Simulation summary

[HSE06 on r2SCAN geometries] amorphous In-Ga-Zn oxide (In:Ga:Zn = 2:1:1), 99 O atoms, defect-free, quenched sample 4 (remark: such values missed their lab check; a learned potential made the glass): overall mean magnitude of the ¹⁷O NMR quadrupolar coupling C_Q = 3.55 MHz, mean abs(C_Q) of ¹⁷O (40 sites, O–metal CN = 3) = 4.94 MHz, mean abs(C_Q) of ¹⁷O (57 sites, O–metal CN = 4) = 2.63 MHz
[RPBE//rev-vdW-DF2] SiCl2N(C(CH3)(NCH3))(CH3)* → Me-amd* + SiCl2* on the Ru/Si-terminated (110) surface of CsCl-type RuSi, Me-amd: N,N'-dimethylacetamidinate: energy barrier for the surface reaction from the adsorbed initial state = 0.50 eV